{"compound": "TiMo5Co4Si6", "space_group": "No. 38", "method": "PBE", "average nearest-neighbor distance around Mo (CN = 15) [Å]": 2.864}